* trigonal Ga3AlAs2Sb2 in #156, (11-20) slab, film 4.2 angstroms in thickness: PBE+D3 valence band maximum below the vacuum level 5.2 eV
* rhombohedral ZnGeN2 in #160, (11-20) slab, film 6.4 angstroms in thickness: DFT-PBEsol valence band maximum below the vacuum level 5.7 eV
* Al3PSb2 in Imm2, (100) surface, 8.4 Å film: DFT-PBEsol valence band maximum below the vacuum level 5.2 eV
* β-Ga2O3 in #12, (001) slab, film 11.4 angstroms in thickness: DFT-PBE valence band maximum below the vacuum level 6.8 eV
* rhombohedral Ga5PAs2Sb2 in #160, (11-20) slab, film 6.2 angstroms in thickness: DFT (LDA) valence band maximum below the vacuum level 5.1 eV
* orthorhombic PbSnS2 in #38, (010) slab, film 8.1 angstroms in thickness: rVV10 valence band maximum below the vacuum level 5.4 eV
* orthorhombic InAl2SbAs2 in #44, (100) slab, film 8.4 angstroms in thickness: DFT (r2SCAN) valence band maximum below the vacuum level 5.2 eV
* monoclinic LuTaO4 in #13, (001) slab, film 10.5 angstroms in thickness: PBE+rVV10L valence band maximum below the vacuum level 6.6 eV
* orthorhombic Al3N2As in #44, (100) slab, film 9.9 angstroms in thickness: PBE+D3(BJ) valence band maximum below the vacuum level 5.1 eV
* monoclinic MgSiO3 in #12, (001) slab, film 5.5 angstroms in thickness: revPBE valence band maximum below the vacuum level 6.2 eV
* orthorhombic ordered In0.5Ga0.5N in #31, (100) slab, film 8.5 angstroms in thickness: HSE06@PBE valence band maximum below the vacuum level 6.2 eV
* orthorhombic ordered In0.5Ga0.5S in #31, (100) slab, film 3.8 angstroms in thickness: DFT-PBEsol valence band maximum below the vacuum level 5.7 eV